DFT results

monoclinic ZrO2 in P21/c, interstitial N, net spin 1 μB at charge +4 and 0 μB at charge +3, in a metastable form at charge +4 by HISS (remark: one charge is never the lowest (negative U); the host also self-traps holes; such values missed their lab check) => vertical hole photoionization energy of the defect in charge state +4 1.96 eV
cubic diindium trioxide, vacancy–N defect pair (Vac_In–N_O), on In bonded to 6 O at 2.19 Å on average, magnetization 1 μB per cell at charge +1 and 2 μB per cell at charge 0, not the lowest-energy form at charge +1 by HSE06 (remark: one charge is never the lowest (negative U); such energies were too low in their lab check) => E_abs for electron photoemission to the conduction band from q = 0 (vertical) 2.14 eV
anatase titanium(IV) oxide, Y incorporated on the Ti sublattice, μ_tot(q = +1) = 2 μB, μ_tot(q = 0) = 1 μB by r2SCAN (remark: the same atoms are lower as another defect; the host also self-traps holes; such energies were too low in their lab check) => vertical hole photoionization energy of the defect in charge state +1 1.31 eV
cubic yttrium sesquioxide, Al incorporated on the Y sublattice, 6-fold O-coordinated Y site, mean distance 2.28 Å, total magnetic moment 0 μB for q = 0 and 1 μB for q = -1 by r2SCAN (remark: such energies were too low in their lab check) => E_abs for electron photoemission to the conduction band from q = -1 (vertical) 1.38 eV
ordered Hf₀.₅Zr₀.₅O₂ in Pc, N incorporated on the O sublattice, O site, 1 Hf + 2 Zr neighbours at a mean 2.11 Å, net moment 0 μB at charge +3 and 1 μB at charge +2, metastable form at charge +2 by HISS (remark: it has rearranged away from the named sites; a lower electronic state was found; the host also self-traps holes; such values missed their lab check) => vertical hole photoionization energy of the defect in charge state +3 6.08 eV